Simulation summary

- SrCa3Mg in Pm-3m, Y substituting for Sr, 1 in 6: r²SCAN (remark: doubtful: it includes the strain energy of another functional's geometry) energy of substitution 0.37 eV
- orthorhombic Mg<sub>4</sub>STe<sub>3</sub> in Pmm2, Cl<sub>S</sub>, 1 of 4 replaced: BLYP (remark: doubtful: it includes the strain energy of another functional's geometry) energy of substitution 1.34 eV
- orthorhombic KAu<sub>2</sub>PSe<sub>4</sub> in I222, Sb<sub>P</sub>, 1 of 4 replaced: HSE06 (remark: doubtful: it includes the strain energy of another functional's geometry) energy of substitution 0.08 eV
- tetragonal CuIn<sub>3</sub>As<sub>2</sub>Te<sub>2</sub> in P-4m2, Mn<sub>Cu</sub>, 1 of 4 replaced: LDA (remark: doubtful: it includes the strain energy of another functional's geometry) energy of substitution 0.68 eV
- hexagonal Au<sub>13</sub>In<sub>3</sub> in P-6m2, Mg<sub>In</sub> (site 1 of 2), 1 of 6 replaced: MACE-MPA-0 (machine-learned potential) energy of substitution -1.10 eV
- cubic MgHg<sub>3</sub>Te<sub>4</sub> in P-43m, Ag<sub>Hg</sub>, 1 of 12 replaced: r²SCAN+SOC energy of substitution 0.51 eV
- monoclinic Sc<sub>3</sub>GeTe<sub>2</sub> in C2/c, Si<sub>Ge</sub>, 1 of 6 replaced: LDA (remark: doubtful: it includes the strain energy of another functional's geometry) energy of substitution 0.38 eV
- orthorhombic YCu<sub>3</sub>Al<sub>2</sub> in Cmcm, La<sub>Y</sub>, 1 of 4 replaced: r²SCAN energy of substitution -0.13 eV
- fcc palladium, Nb<sub>Pd</sub>, 1 of 27 replaced: HSE06 energy of substitution -3.93 eV
- TlAuSe in C2/m, Sb substituting for Se, 1 in 12: HSE06 (remark: doubtful: it includes the strain energy of another functional's geometry) energy of substitution 1.51 eV
- CuGe2As3 in Cm, S substituting for As (next to 2 Cu and 2 Ge), 1 in 15: HSE06 (remark: doubtful: it includes the strain energy of another functional's geometry) energy of substitution 0.03 eV
- tetragonal Nb<sub>4</sub>Rh<sub>5</sub>As<sub>5</sub> in I-4, S<sub>As</sub> (8-fold site), 1 of 15 replaced: rev-vdW-DF2 (remark: doubtful: it includes the strain energy of another functional's geometry) energy of substitution 0.18 eV
- SeS in P212121, Te substituting for Se (site 2 of 2), 1 in 16: LDA (remark: doubtful: it includes the strain energy of another functional's geometry) energy of substitution 0.16 eV
- ScIn in P4/mmm, Hf substituting for Sc, 1 in 16: HSE06 energy of substitution 0.73 eV
- monoclinic Ti<sub>2</sub>IrGe<sub>2</sub> in C2/m, As<sub>Ge</sub> (4-fold site), 1 of 12 replaced: PBEsol energy of substitution 0.15 eV
- tetragonal Hf<sub>2</sub>MoRu in P4/mmm, Ni<sub>Ru</sub>, 1 of 8 replaced: r²SCAN+rVV10 energy of substitution 0.81 eV